r²SCAN+D3(BJ) gives a nanosheet of HfSn2PtSe8 in Cm, #8 (1 monolayer) an electron affinity of 4.89 eV.

hybrid DFT (HSE06) gives zinc-site gold in sphalerite (zinc sulphide) (dopant: Au, 12.5%) a calculated widest gap near the Fermi level of 2.344 eV and a calculated gap between filled and empty levels of 0.000 eV. In experiments on undoped ZnS (zincblende, F-43m), the band gap is 3.54 eV (300 K, direct).

hybrid DFT (HSE06) gives the (11-20) facet of K2PbSnAs2 in P3m1, #156 (film 4.2 angstroms in thickness) a calculated band gap of 1.40 eV.

rVV10 predicts that tantalum-site lanthanum in 1T-tantalum disulfide (1-in-9 replacement) has a density of states within about 0.4 eV of the Fermi level of 0.491 states/eV per atom.

hybrid DFT (HSE06) predicts that the (001) facet of CaRhP in P213, #198 (film 12.3 angstroms in thickness) has a density of states within about 0.2 eV of the Fermi level of 0.364 states/eV per atom.

HSE12s gives the (101) facet of RbMnP in P4/nmm, #129 (film 14.5 angstroms in thickness) (remark: doubtful) a work function of 3.01 eV.

HISS predicts that chromium-site antimony in Ta2Cr in I4/mmm, #139 (1-in-9 replacement) has a density of states within about 0.4 eV of the Fermi level of 0.457 states/eV per atom.

r²SCAN+D3(BJ) predicts that TaPt in P4/nmm, #129 has a volume of 16.5 Å³ per atom.

r²SCAN+rVV10 predicts that nitrogen-site selenium in CrMo2CN2 in P-6m2, #187 (1-in-8 replacement) has a density of states within about 0.4 eV of the Fermi level of 0.323 states/eV per atom, a spin polarisation near the Fermi level of 42.13 %, a net spin moment of the cell of 9.5 μB and a largest spin moment on one atom of 2.896 μB.

DFT-PBEsol predicts that a neutral niobium monovacancy (site 3 of 3) in Nb5Pt4Cu in P4/mmm, #123 (40-atom supercell, elemental reference states) has a formation energy of 2.55 eV.

hybrid DFT (HSE06) predicts that a neutral arsenic monovacancy (site 2 of 2) in Al7P5As2 in R3m, #160 (supercell of 56 atoms) has a calculated gap between filled and empty levels of 0.000 eV.

HISS gives a (110)-oriented film of B4CO4 (thickness ≈ 12 Å, indices referred to the ordered cell, Se substituted for the outermost O) a calculated band gap of 3.05 eV.

DFT (r2SCAN) gives the (010) facet of RbHg2InTe4 in I222, #23 (film 13.2 angstroms in thickness) an electron affinity of 3.72 eV.

HSE12s predicts that the (10-10) facet of Cu5Si (pentacopper silicide) in P-62m, #189 (film 3.8 angstroms in thickness) (remark: doubtful: it includes the strain energy of another functional's geometry) has a surface energy of 1.30 J/m².

DFT-PBEsol gives WMoRuNi in Pmmm, #47 a density of states within about 0.4 eV of the Fermi level of 0.651 states/eV per atom.

WC predicts that the (010) facet of BiTaO4 (bismuth tantalate) in Cm, #8 (film 5.9 angstroms in thickness) has an ionization potential of 5.36 eV.